DFT results

At the r²SCAN+rVV10 level, LaMg₃(100) on top of tin selenide (010) [Cmcm] shows a minimum distance across the interface d_min of 2.79 Å and an interface dipole potential step ΔV of -0.643 eV.
According to r²SCAN+rVV10, copper germanium telluride (010) on top of YAG(110) has a minimum distance across the interface d_min of 1.95 Å.